First-principles data

the potassium lutetium zinc germanide K₂LuZn₃Ge₃ (P3m1) was studied in PBEsol, where its magnetic moment per atom equals 0.00 μB per atom.
Within r2SCAN, LiIO₂F₂ (Pnna) is found to have a magnetic moment per atom of 0.00 μB per atom.
C3N (P6/mmm) was studied in r2SCAN, where its magnetic moment per atom equals 0.00 μB per atom.
Within r²SCAN+D4, Se₂S₂Cl₂ (C2/c) is found to have a magnetic moment per atom of 0.00 μB per atom.
the bismuth copper selenide BiCuSe₂ (R3̄m) was studied in r2SCAN, where its magnetic moment per atom equals 0.00 μB per atom.
LaPS4 (Pnnm) was studied in r²SCAN+rVV10, where its magnetic moment per atom equals 0.00 μB per atom.
Rb₃HfSbS₂ (Cm) was studied in r²SCAN+rVV10, where its magnetic moment per atom equals 0.00 μB per atom.
Within r²SCAN+rVV10, CuPH2 (P4222) is found to have a magnetic moment per atom of 0.00 μB per atom.
monoclinic Sr₂CdWO₆ was studied in r2SCAN, where its magnetic moment per atom equals 0.00 μB per atom.
the praseodymium rhodium silicide PrRh₂Si₂ (I4/mmm) was studied in r2SCAN (remark: 4f moments left out), where its magnetic moment per atom equals 0.00 μB per atom.
the scandium rhodium hydride ScRh₃H₃ (R3m) was studied in r2SCAN (remark: the magnetic order is undecided), where its magnetic moment per atom equals 0.06 μB per atom.
NaWO3 (Pm-3m) was studied in r²SCAN+rVV10, where its magnetic moment per atom equals 0.00 μB per atom.